[DD-PBE0] F on O's site in amorphous Ga2O3, at an O site originally bonded to Ga at 1.83 Å, Ga at 1.91 Å, Ga at 1.92 Å, Fermi level at the conduction band minimum, against ½F2 and ½O2 (remark: a learned potential made the glass; not checked against measurements; one site in one model; the ion has left its site, so it's more like an interstitial near a neutral vacancy): formation energy in charge state -1 = -0.03 eV
[r2SCAN+rVV10//rev-vdW-DF2] CH2NH2(ads) on RuAl(100) with Al termination (remark: the same calculation in rev-vdW-DF2 missed its lab check): formation energy taking CH4(g), NH3(g) and H2(g) as reference states = 0.32 eV
[HISS] interstitial O in amorphous InGaZnO4 of low density (4.75 g/cm³), at a site where it rests at charge 0 as a peroxide ion, with O bonded to Zn at 1.92 Å, In at 2.20 Å, and O bonded to In at 2.14 Å, In at 2.31 Å, Fermi level at the conduction band minimum, against ½O2 (remark: a learned potential made the glass; not checked against measurements, and a related check on crystals missed; one site in one model): formation energy in charge state -2 = -1.42 eV
[HSE06] nitrogen substituting for oxygen in amorphous indium gallium oxide with In:Ga = 1:2, on a threefold O site with Ga (1.81, 1.86 Å) and In (2.06 Å) neighbors in the defect-free host, Fermi energy at the conduction band edge, with respect to ½N2 and ½O2 (remark: a learned potential made the glass; not checked against measurements, and a related check on crystals missed; a single hole may be bound too weakly; one site in one model): formation energy in charge state 0 = 4.69 eV